Simulation summary

According to r2SCAN meta-GGA, Hf2Pt2Co2ZnGa (P-4m2) has a DOS within ~0.2 eV of EF of 0.231 states/eV per atom, a DOS spin polarization near EF of 95.07 % and a largest single-site spin moment (m_max) of 1.478 μB.
At the HSE12 level, TaPtSi (Pnma) (+1.5% biaxial strain in the (001) plane, other dimensions held) shows a calculated band gap of 0.00 eV.
According to RPA@r2SCAN, VNi2 (I4/mmm) has a ΔHf of -0.19 eV atom⁻¹.
According to GW (G0W0@r2SCAN), Cu2ZnGeSe4 (Pmn21) has a calculated band gap of 0.62 eV. As measured, Cu2ZnGeSe4 (phase not stated) has a band gap of 1.6 eV (direct).
At the r2SCAN meta-GGA level, Sn3Cd3STe5 (Cm) shows a ΔHf of -0.35 eV atom⁻¹.
According to HSE03, ZrNi4Sb (F-43m) (+2.4% biaxial strain in the (001) plane, other dimensions held) has a calculated band gap of 0.00 eV.
According to HSE06 hybrid DFT, GaB4As3PSb (P1) (-1% biaxial strain parallel to (100)) has a calculated band gap of 1.49 eV.
According to GGA-PBEsol, BaNi3O4 (Cmmm) (remark: not the ground state) has a total magnetic moment per atom of 0.21 Bohr magnetons per atom.
At the r2SCAN meta-GGA level, HfTi4C5 (R-3m) ([11-20] axis strained uniaxially by -3%) shows a calculated band gap of 0.00 eV.
At the GGA-PBEsol level, CaK2Se2 (P-3m1) (-0.8% biaxial strain parallel to (10-10)) shows an E(ε) − E(0) of 0.638 meV/atom and a half-trace of the in-plane stress tensor (compression negative) of -0.282 GPa.
According to GGA-PBEsol, Cs3NaAu2Sb2 (Pm) (remark: doubtful) has a hole conductivity effective mass (directional harmonic mean) of 1.249 m_0.
At the SG4 level, RhRu6 (R-3m) shows a calculated band gap of 0.00 eV.
According to r2SCAN+rVV10, C4H5N3O5 (P-1) (remark: doubtful: it includes the strain energy of another functional's geometry) has a ΔHf of -0.54 eV atom⁻¹.
At the HSE06 hybrid DFT level, Mg3La4Ge (P4/mmm) (+1% biaxial strain parallel to (110)) shows a DOS within ~0.2 eV of EF of 0.662 states/eV per atom.
At the r2SCAN meta-GGA level, Ni2Al (Pnma) shows a D_calc of 7.124 g cm⁻³, an average nearest-neighbor distance of 2.415 Å, a unit-cell edge length a of 4.935 Å, a lattice parameter b of 3.728 Å, a c-axis lattice parameter of 7.317 Å and a mean distance d_avg of the 13 nearest atoms from the Ni site of 2.566 Å.
At the PBEsol+DMFT level, Co3CuInSb (P3m1) shows a max. long-lived d moment (PM state) of 0.389 μB, a largest instantaneous d-shell magnetic moment of 1.391 μB and a m*/m_band of 1.684.
According to rev-vdW-DF2, RuO4 (C2/c) (3 GPa) has an electron effective mass of 2.79 m_0.
At the r2SCAN meta-GGA level, a sheet of WReSe4 shows a calculated band gap of 0.00 eV.
At the r2SCAN+rVV10 level, LiYbAu2P2 (P-3m1) (lattice parameters set to LiYbCu2P2 values) shows a DOS within ~0.2 eV of EF of 0.509 states/eV per atom.
At the vdW-DF3-opt1 level, LaNiO3 (R-3c) (biaxially strained by +3% in the (0001) plane, cell otherwise fixed) shows a DOS within ~0.2 eV of EF of 0.473 states/eV per atom.
According to CHGNet 0.3.0+D3(BJ) (machine-learned potential), K2LaNb5O15 (P4/mbm) (-3.6% biaxial strain in the (001) plane, other dimensions held) has an E(ε) − E(0) of 39.05 meV/atom and a half-trace of the in-plane stress tensor (compression negative) of -12.70 GPa.
At the r2SCAN+D3(BJ) level, GeH3Cl (Cmc21) (at 1 GPa) shows an electron effective mass of 0.52 m_0.
According to SevenNet-l3i5 (machine-learned potential), Ba3InO4F (I4/mcm) has an elastic stiffness c44 of 16.20 GPa, an isotropic Poisson ratio (VRH) of 0.345, a longitudinal sound velocity vl (polycrystalline) of 4.084 km/s, a polycrystalline transverse sound velocity of 1.986 km/s and an elastic-constant Debye temperature TD of 248.9 K.
At the GGA-PBEsol level, FeIr8 (I4/mmm) shows an average volume per atom of 13.7 A^3/atom.